DFT results

| Formula | Symmetry | Theory | Result |
|---|---|---|---|
| zinc-blende MnSe | F-43m | r2SCAN+rVV10 | mean specific surface energy of the Wulff polyhedron 0.64 J/m^2; ECS flatness 1; particle elongation (Gibbs–Wulff construction) 1; sphericity of the Wulff shape 0.90; formation energy E_f of 5 nm NPs -0.776 eV atom⁻¹ |
| (110)-oriented Ag23S8Br8Cl surface | Pm | r2SCAN meta-GGA | surface energy γ 0.15 J/m^2 |
| Zr24SbO47 | P1 | r2SCAN meta-GGA | E_form -3.59 eV atom⁻¹ |
| Al8UW11O48 | P2 | r2SCAN meta-GGA | volume per atom 15.4 Å^3/atom |